First-principles data

Calculations on a neutral Zn vacancy in ZnCdMgSe<sub>3</sub> [P3m1] (54 atoms/cell) with LDA (remark: doubtful: the moment doesn't fit the electron count, so bands are partly filled on this k-mesh) yield a computed widest gap near the Fermi level of 1.092 eV and a computed gap between filled and empty levels of 0.000 eV.
With BEEF-vdW, we obtain for a neutral O vacancy (next to 4 Mg and 2 Ni) in Ni<sub>3</sub>Mg<sub>5</sub>O<sub>8</sub> [R-3m] (32 atoms/cell) (remark: doubtful: the moment doesn't fit the electron count, so bands are partly filled on this k-mesh) a computed widest gap near the Fermi level of 0.563 eV and a computed gap between filled and empty levels of 0.000 eV.
Calculations on a neutral Si antisite on the Zn site (4-fold site) in Zn<sub>3</sub>MgSi<sub>2</sub>O<sub>8</sub> [Imm2] (28 atoms/cell) with DD-r2SCANH (remark: doubtful) yield a computed widest gap near the Fermi level of 3.100 eV.
With HSE06, we obtain for N replacing O (site 6 of 6) in ZrHf<sub>3</sub>Sr<sub>4</sub>O<sub>12</sub> [P-1] (substituted fraction x = 1/24) a computed widest gap near the Fermi level of 2.393 eV, a computed gap between filled and empty levels of 2.322 eV, a net spin moment of the cell of 1 μB and a largest spin moment on one atom of 0.707 μB.